{"compound": "a free-standing (101) film of 8 cation layers cut from polar orthorhombic (Pca21) ZrO2", "system": "polar axis c, with 2 H2O taken up on each face per 37 Å² cell", "method": "r²SCAN+rVV10", "remark": "not checked against measurements; it may have no barrier to the lower form; only metastable", "average bond length in cation layer 1 from the positive polar surface [Å]": 2.121, "average bond length in cation layer 2 from the positive polar surface [Å]": 2.134, "average bond length in cation layer 3 from the positive polar surface [Å]": 2.142, "average bond length in cation layer 4 from the positive polar surface [Å]": 2.136, "average bond length in cation layer 5 from the positive polar surface [Å]": 2.137, "average bond length in cation layer 6 from the positive polar surface [Å]": 2.138}
{"compound": "a free-standing (101) film of 8 cation layers cut from polar orthorhombic (Pca21) Hf0.5Zr0.5O2", "system": "polar axis c, Hf and Zr in alternate planes, 1×2 cell, with 3 × (OH⁻ added on the positive face and H⁺ added on the negative face) per 74 Å² cell", "method": "r²SCAN+rVV10", "remark": "not checked against measurements", "average bond length in cation layer 1 from the positive polar surface [Å]": 2.097, "average bond length in cation layer 2 from the positive polar surface [Å]": 2.177, "average bond length in cation layer 3 from the positive polar surface [Å]": 2.157, "average bond length in cation layer 4 from the positive polar surface [Å]": 2.144, "average bond length in cation layer 5 from the positive polar surface [Å]": 2.140, "average bond length in cation layer 6 from the positive polar surface [Å]": 2.136}
{"compound": "t-HfO2 (100) slab in vacuum (P42/nmc, 8 cation layers)", "system": "indexed with a = 3.6 Å, b = 3.6 Å, c = 5.2 Å, O adatoms in a peroxo configuration, 3 per 37 Å² cell on each face", "method": "r²SCAN+rVV10", "remark": "not checked against measurements; it may have no barrier to the lower form; only metastable", "average bond length d_avg in cation layer 1 counted from the side where the vacuum level is higher [Å]": 2.106, "average bond length d_avg in cation layer 2 counted from the side where the vacuum level is higher [Å]": 2.159, "average bond length d_avg in cation layer 3 counted from the side where the vacuum level is higher [Å]": 2.151, "average bond length d_avg in cation layer 4 counted from the side where the vacuum level is higher [Å]": 2.152, "average bond length d_avg in cation layer 5 counted from the side where the vacuum level is higher [Å]": 2.149, "average bond length d_avg in cation layer 6 counted from the side where the vacuum level is higher [Å]": 2.173}